DFT results

gaseous Ni(acac)⁻, triplet, anion of: (acetylacetonato)nickel | ωB97X-D3(BJ) | Ni–O distance (center to ligand): 1.997 Å | θ_O-Ni-O: 94 degrees
gaseous Ni(dmae)2, dmae: 2-dimethylaminoethoxo | PBE0-D3(BJ) (remark: a ground state's spin is unsure) | central-atom-to-ligand Ni-O distance: 1.837 Å | central-atom-to-ligand Ni-N distance: 1.954 Å | q(Ni) of the central atom, IAO: 0.96 e | net Bader charge on the Ni center: 1.00 e
gaseous Ni(O)H⁺, triplet, rearranged, cation of: hydridooxonickel | ωB97X-D3(BJ) | Ni-O internuclear distance: 1.692 Å | Ni-H internuclear distance: 2.425 Å | θ_H-Ni-O: 18 degrees
the gas-phase silylation Ni(acac)2 + Si2H6 → Ni(SiH3)(acac) + SiH3OC(CH3)(CHC(CH3)(O)), acac: acetylacetonate | ωB97X-D3(BJ) (remark: a ground state's spin is unsure) | R_Ni–O (reacting bond in reactant 1): 1.93 Å | Ni-O Mayer BO (reacting bond, reactant 1): 1.03 | Hirshfeld atomic charge on nickel in reactant 1: 0.42 e
gaseous Ni(OH)2, name: dihydroxonickel | ωB97X-D3(BJ) | Ni–O distance (center to ligand): 1.734 Å | θ_O-Ni-O: 180 degrees
the product complex of the gas-phase silylation Ni(acac)2 + SiH4 → Ni(SiH3)(acac) + Hacac, triplet; Hacac: acetylacetone (enol), acac: acetylacetonate | ωB97X-D3(BJ) | r(Ni–O) of the scissile bond: 2.10 Å | Mayer bond order of the Ni–O bond broken in the reaction: 0.24 | r(H–Si) of the scissile bond: 4.82 Å | Mayer bond order of the H–Si bond broken in the reaction: 0.00 | r_Ni–Si (bond formed during the reaction): 2.34 Å | Ni-Si Mayer bond order (bond formed by the reaction): 0.90